DFT results

gaseous ZnMe(NHMe) by PBE0-D3(BJ) → molecular dipole 0.23 D, E_HOMO -5.90 eV, computed ΔE_HOMO-LUMO 5.51 eV, vibrational zero-point energy 232.3 kJ/mol, molar entropy under standard conditions of pressure, 298 K 358 J/(mol K), calculated harmonic wavenumber of the strongest IR absorption band 2982 1/cm
gaseous [BMe2(NEt2)]2 by PBE0-D3(BJ) → molecular dipole 0.83 D, E_HOMO -7.10 eV, computed ΔE_HOMO-LUMO 6.86 eV, vibrational zero-point energy 1168.4 kJ/mol, molar entropy under standard conditions of pressure, 298 K 566 J/(mol K), calculated harmonic wavenumber of the strongest IR absorption band 1028 1/cm
gaseous Sc(OtBu)3 by PBE0-D3(BJ) → molecular dipole 0.03 D, E_HOMO -7.12 eV, computed ΔE_HOMO-LUMO 5.81 eV, vibrational zero-point energy 986.4 kJ/mol, molar entropy under standard conditions of pressure, 298 K 688 J/(mol K), calculated harmonic wavenumber of the strongest IR absorption band 1071 1/cm
pair of neutral F and Cu atoms in vacuum, lowest-energy state found, μ > 0 for Cu(δ+) polarity by scalar-relativistic r2SCAN → dipole moment at a separation of 1 Å -0.34 D, dipole moment at a separation of 1.1 Å 0.62 D, dipole moment at a separation of 1.2 Å 1.47 D, dipole moment at a separation of 1.3 Å 2.20 D, dipole moment at a separation of 1.4 Å 2.83 D, dipole moment at a separation of 1.5 Å 3.39 D
gaseous Si(NHMe)(NMe2)3 by PBE0-D3(BJ) → molecular dipole 0.45 D, E_HOMO -5.87 eV, computed ΔE_HOMO-LUMO 5.62 eV, vibrational zero-point energy 798.2 kJ/mol, molar entropy under standard conditions of pressure, 298 K 554 J/(mol K), calculated harmonic wavenumber of the strongest IR absorption band 2968 1/cm
gaseous BF3(OH2) by PBE0-D3(BJ) → molecular dipole 4.54 D, E_HOMO -10.91 eV, computed ΔE_HOMO-LUMO 9.90 eV, vibrational zero-point energy 99.6 kJ/mol, molar entropy under standard conditions of pressure, 298 K 317 J/(mol K), calculated harmonic wavenumber of the strongest IR absorption band 1346 1/cm
gaseous Sn(NMe2)3(OiPr) by PBE0-D3(BJ) → molecular dipole 0.75 D, E_HOMO -5.80 eV, computed ΔE_HOMO-LUMO 5.51 eV, vibrational zero-point energy 900.5 kJ/mol, molar entropy under standard conditions of pressure, 298 K 633 J/(mol K), calculated harmonic wavenumber of the strongest IR absorption band 2957 1/cm
gaseous Ta(NEt)(NEtMe)3 by PBE0-D3(BJ) → molecular dipole 1.53 D, E_HOMO -5.63 eV, computed ΔE_HOMO-LUMO 5.36 eV, vibrational zero-point energy 1053.3 kJ/mol, molar entropy under standard conditions of pressure, 298 K 684 J/(mol K), calculated harmonic wavenumber of the strongest IR absorption band 2980 1/cm
gaseous AlH(CH2)(CH3) by ωB97X-D3(BJ) → μ_tot 0.84 D
an isolated pair of neutral Ga and Xe atoms, lowest electronic state found, positive if the Xe end is positive by scalar-relativistic r2SCAN → dipole moment at a separation of 1.3 Å 4.35 D, dipole moment at a separation of 1.4 Å 4.58 D, dipole moment at a separation of 1.5 Å 4.73 D, dipole moment at a separation of 1.6 Å 4.80 D, dipole moment at a separation of 1.8 Å 4.70 D, dipole moment at a separation of 2 Å 4.31 D
gaseous dmbd, name: 2,3-dimethyl-1,3-butadiene by ωB97M-V without VV10//ωB97X-D3(BJ) → μ_tot 0.00 D, mean static electronic polarisability 11.8 Å³
pair of neutral Mo and In atoms in vacuum, lowest-energy state found, μ > 0 for In(δ+) polarity by scalar-relativistic r2SCAN → dipole moment at a separation of 0.35 Å -4.86 D, dipole moment at a separation of 0.4 Å -1.40 D, dipole moment at a separation of 0.45 Å -2.42 D, dipole moment at a separation of 0.5 Å -3.45 D, dipole moment at a separation of 0.6 Å -4.89 D, dipole moment at a separation of 0.7 Å -4.49 D
gaseous Ru(C6H8)(C6H6) (C6H8 has SMILES C1=CCCC=C1), from the crystal with space group P212121, 4 formula units per primitive cell by rev-vdW-DF2 → total dipole moment μ_tot 1.39 D, lowest harmonic vibrational wavenumber 11 1/cm, average Ru-C bond distance 2.197 Å
gaseous Te(NCO)2 by PBE0-D3(BJ) → molecular dipole 2.61 D, E_HOMO -6.73 eV, computed ΔE_HOMO-LUMO 4.30 eV, vibrational zero-point energy 68.5 kJ/mol, molar entropy under standard conditions of pressure, 298 K 384 J/(mol K), calculated harmonic wavenumber of the strongest IR absorption band 2297 1/cm
gaseous Si(CH2)(CH3)(N(CH3)2)2 by ωB97X-D3(BJ) → μ_tot 0.15 D
gaseous Ru(cymene), cymene: p-cymene by ωB97X-V → μ_tot 0.45 D
an isolated pair of neutral Br and Ba atoms, lowest electronic state found, positive if the Ba end is positive by scalar-relativistic r2SCAN → dipole moment at a separation of 2.2 Å 2.33 D, dipole moment at a separation of 2.4 Å 3.10 D
pair of neutral Se and Bi atoms in vacuum, lowest-energy state found, μ > 0 for Bi(δ+) polarity by scalar-relativistic r2SCAN → dipole moment at a separation of 0.35 Å -3.34 D, dipole moment at a separation of 0.4 Å -2.02 D, dipole moment at a separation of 0.45 Å 2.09 D, dipole moment at a separation of 0.5 Å 3.76 D, dipole moment at a separation of 0.6 Å 1.23 D, dipole moment at a separation of 0.7 Å -1.47 D
gaseous Ga(MeCp)Me, name: methyl(methylcyclopentadienyl)gallium by ωB97M-V without VV10//ωB97X-D3(BJ) → μ_tot 0.93 D
gaseous SnClI2, name: chlorodiiodotin by ωB97M-V without VV10//ωB97X-D3(BJ) → μ_tot 1.64 D
gaseous MoO(acac)2, acac: acetylacetonate by ωB97X-D3(BJ) → μ_tot 3.52 D
gaseous CClI, name: chloroiodomethylene by ωB97M-V without VV10//ωB97X-D3(BJ) → μ_tot 1.19 D
gaseous SiMe2Br, name: bromodimethylsilicon by ωB97M-V without VV10//ωB97X-D3(BJ) → μ_tot 2.19 D
gaseous SiH2ClSiHCl2 by ωB97X-D3(BJ) → μ_tot 1.10 D
pair of neutral Sr and Hg atoms in vacuum, lowest-energy state found, μ > 0 for Hg(δ+) polarity by scalar-relativistic r2SCAN → dipole moment at a separation of 2.4 Å -2.55 D, dipole moment at a separation of 2.6 Å 1.74 D, dipole moment at a separation of 2.8 Å 1.32 D, dipole moment at a separation of 3 Å 0.96 D, dipole moment at a separation of 3.25 Å 0.57 D, dipole moment at a separation of 3.5 Å 0.25 D
gaseous AlCl2Br, name: bromodichloroaluminium by ωB97M-V without VV10//ωB97X-D3(BJ) → μ_tot 0.17 D
gaseous CH3NHCCH by PBE0-D3(BJ) → magnitude of the electric dipole moment, μ 1.85 D, E_HOMO -6.25 eV, computed E_LUMO − E_HOMO 5.99 eV, E_ZPE 192.2 kJ/mol, molar entropy in the standard state at 298 K 296 J/(mol K)
gaseous Al(C9H15N2)(Me)2 (C9H15N2 has SMILES CC(C)(C)NCc1ccc[n-]1), from the crystal with space group P21/c, 4 formula units per primitive cell by rev-vdW-DF2 → total dipole moment μ_tot 5.47 D, average Al-N bond distance 1.985 Å, average Al-C bond distance 1.972 Å
gaseous [InBr]2 by PBE0-D3(BJ) → molecular dipole 0.01 D, E_HOMO -6.51 eV, computed ΔE_HOMO-LUMO 4.72 eV, vibrational zero-point energy 3.6 kJ/mol, molar entropy under standard conditions of pressure, 298 K 388 J/(mol K), calculated harmonic wavenumber of the strongest IR absorption band 147 1/cm
gaseous AsHMe2 by PBE0-D3(BJ) → molecular dipole 0.99 D, E_HOMO -6.85 eV, computed ΔE_HOMO-LUMO 6.60 eV, vibrational zero-point energy 214.8 kJ/mol, molar entropy under standard conditions of pressure, 298 K 309 J/(mol K), calculated harmonic wavenumber of the strongest IR absorption band 2162 1/cm
an isolated pair of neutral Ru and Ir atoms, lowest electronic state found, positive if the Ir end is positive by scalar-relativistic r2SCAN → dipole moment at a separation of 0.4 Å -5.29 D, dipole moment at a separation of 0.45 Å 0.35 D, dipole moment at a separation of 0.5 Å -1.73 D, dipole moment at a separation of 0.6 Å 1.22 D, dipole moment at a separation of 0.7 Å 0.61 D, dipole moment at a separation of 0.8 Å -1.38 D
gaseous RhCp(CO)(PH3) by PBE0-D3(BJ) → molecular dipole 2.52 D, E_HOMO -5.44 eV, computed ΔE_HOMO-LUMO 4.53 eV, vibrational zero-point energy 316.9 kJ/mol, molar entropy under standard conditions of pressure, 298 K 419 J/(mol K), calculated harmonic wavenumber of the strongest IR absorption band 2070 1/cm